| compound | symmetry | functional | Ge 4s electron count per atom (filled states) | centre of gravity of the occupied Ge 4s states with respect to the Fermi energy [eV] | Ge 4p electron count per atom (filled states) | centre of gravity of the occupied Ge 4p states with respect to the Fermi energy [eV] |
|---|---|---|---|---|---|---|
| Sn4Pd3Sr2Ge | P-4m2 | r2SCAN | 1.5 | -8.40 | 2.8 | -3.62 |